Calculations on an O atom (bonded to 2 In and 1 Ga at 1.86 to 2.18 Å) (the higher in coupling of 2 such) in amorphous mixed oxide of indium, gallium and zinc in the atomic proportions 3:1:1 (defect-free, quenched sample 5) with r2SCAN with semicore states (remark: such values missed their lab check; a learned potential made the glass) yield a quadrupole coupling C_Q of ¹⁷O of 4.97 MHz.
With DFT-r2SCAN, we obtain for an O atom (bonded to 4 In; 3.79 Å from the defect) at interstitial H (charge +1; as a hydroxyl; nearest metals In at 2.5 Å, In at 2.6 Å, In at 2.7 Å, In at 2.7 Å and Ga at 3.2 Å) in amorphous In-Ga oxide (In:Ga = 2:1) (remark: such values missed their lab check; a learned potential made the glass) a quadrupole coupling C_Q of ¹⁷O of 2.16 MHz and a field-gradient asymmetry η of 0.51.
Calculations on an O atom (bonded to 2 In and 2 Zn; 2.77 Å from the defect) at interstitial H (charge +1; as a hydroxyl; nearest metals Ga at 2.4 Å, Ga at 2.5 Å, In at 2.6 Å, Ga at 2.7 Å and In at 3.0 Å) in amorphous mixed oxide of indium, gallium and zinc in the atomic proportions 1:2:1 with DFT-r2SCAN (remark: such values missed their lab check; a learned potential made the glass) yield a quadrupole coupling C_Q of ¹⁷O of -2.16 MHz and a field-gradient asymmetry η of 0.41.
With HISS, we obtain for an O vacancy near the interface of nitrided SiO2 on 4H-SiC(11-20) (0.6 Å into the amorphous SiO2 from interface 1, at a site bonded to 2 Si) (remark: one site in one model; the same calculation in HSE06 missed its lab check) a transition level above valence band of 4H-SiC (+2/0) of 0.51 eV.
With r2SCAN with HSE06 band edges, we obtain for a W$_\text{Al}$ center in rhombohedral perovskite lanthanum aluminium oxide (in the growth that favours it most, with chemical potentials relative to the elements of 0 eV for W and -3.34 eV for Al) (remark: the defect may not keep this charge in a larger cell; not checked against measurements) a formation energy with Fermi level at valence band top (charge -2) of 13.14 eV and a formation energy with Fermi level at valence band top (charge -3) of 18.79 eV.
With PBEsol on HSE06 geometries, we obtain for Hf on Ga's site next to a vacancy of Ga in beta-Ga2O3 in C2/m (charge -1, spin 1/2, on the Ga site with 4 O at a mean 1.84 Å and the Ga site with 4 O at a mean 1.84 Å, about Cs symmetry, nucleus: Ga with 4 O at 1.83 to 1.86 Å, 4.28 Å from the atom with the most spin) (remark: this charge is never the stable one; the isotropic part lacks core polarization) an isotropic ⁶⁹Ga hyperfine coupling a of -7.12 MHz and an axial ⁶⁹Ga hyperfine coupling b (A∥ = a + 2b) of 0.28 MHz.
With rev-vdW-DF2, we obtain for H$_{2}$ on Ru/Si-terminated CsCl-type RuSi(110) precovered with 14.4 Si atoms per square nanometre (0.97 nm² cell) (remark: this method missed its lab check on clean surfaces; it binds differently on the clean surface) a change in adsorption energy from the clean surface (positive if weaker) of 0.29 eV.
Calculations on InAs (F-43m) with Tl on 1.56% of the In sites (2.8×10²⁰ cm⁻³) (periodic array of neutral dopants, at the undoped r2SCAN+rVV10 lattice, no spin-orbit coupling) with LAK on r2SCAN geometries (remark: the same calculation in HSE06 missed its lab check) yield a computed change in the band gap on doping (between the host-like band edges) of -0.034 eV.